Formula  System  Functional  Remark  Ionisation energy minus that of the adsorbate-free film (taken from the bulk valence band edge, mean of both sides) [eV]
a free-standing (111) film of 5 cation layers cut from non-polar orthorhombic (Pbcn) Hf0.5Zr0.5O2  indexed on a 4.9 × 5.7 × 5.2 Å cell, Hf and Zr in alternate planes, with 2 H2O taken up on each face per 48 Å² cell  r²SCAN+rVV10  not checked against measurements; the bare film is only metastable; it may have no barrier to the lower form; sensitive to the arrangement of H; only metastable  -0.01